## Al2O3(0001) (α phase, clean surface), surface Al atom (bonded to 5 O; 1.5 Å below the adsorbate-free surface's top heavy atom) beside intact adsorbed WF6, at a coverage of 0.73/nm²
HSE06 ΔSCF on r2SCAN+rVV10 geometries results
remark: its lab check passed, but had no case like this; partly dissociated, with a bond stretched by over 18%; its calibration, in a metal, may not carry over; at best metastable, as a reacted form is lower; a bond of the surface opens
Al 2p3/2 XPS peak position on a binding-energy scale zeroed at the adsorbate-free surface's vacuum level and calibrated with one measured line: 78.82 eV